DFT results

At the PBEsol level, Cr3B4 (Immm) shows a shear modulus of 223 GPa and a Young's modulus of 543 GPa.

According to r2SCAN, Ga2SnTe(111) surface (P-4m2) has a surface energy of 0.55 J/m2.